r²SCAN run on 4H-SiC, doped with 10^17.7 cm⁻³ Al, grown at 2200 °C with anion share 1 and 10^−3 bar of hydrogen, annealed at 1250 °C (remark: hydrogen from H2 or its compound with the anion, whichever gives it the lower chemical potential) finished: log₁₀ of the hole density in cm⁻³ = 17.24, log₁₀ solid solubility (cm⁻³) = 20.65, dopant chemical potential relative to saturation = -2.14 eV